r2SCAN+DMFT at 600 K, paramagnetic run on NaCu2O4 (I41/a), double counting: following, bands: r2scan, kelvin: 600 finished: paramagnet's gap by DMFT = 0.0 eV, mass enhancement by DMFT = 1.02
PBEsol+DMFT at 600 K with a fixed double counting, paramagnetic run on RaTi₂Sb₂ (I4/mmm, tetragonal), double counting: fixed, bands: pbesol, kelvin: 600 finished: paramagnet's gap by DMFT = 0.0 eV, mass enhancement by DMFT = 1.66, electronic heat capacity coefficient γ by DMFT, per formula unit = 28.6 mJ/(mol K²), paramagnet's largest lasting local moment along one axis by DMFT = 0.69 μB, largest instantaneous local moment along one axis by DMFT = 1.77 μB
r2SCAN+DMFT at 600 K, paramagnetic run on Sr2NiN2 (I4/mmm), double counting: following, bands: r2scan, kelvin: 600 finished: paramagnet's gap by DMFT = 0.0 eV, paramagnet's largest lasting local moment along one axis by DMFT = 0.60 μB, largest instantaneous local moment along one axis by DMFT = 1.13 μB
r2SCAN+DMFT at 600 K with a fixed double counting, paramagnetic run on MgFe2Ir4Al (P4/mmm), double counting: fixed, kelvin: 600 finished: paramagnet's gap by DMFT = 0.0 eV, largest instantaneous local moment along one axis by DMFT = 2.93 μB